Simulation summary

GGA-PBE run on LaPd2Ge2 (space group I4/mmm, no. 139), Sr-for-La substitution, 1 of 5 replaced finished: energy of substitution = 0.81 eV
r²SCAN run on SnGeTe2, sheet finished: calculated E_gap = 0.82 eV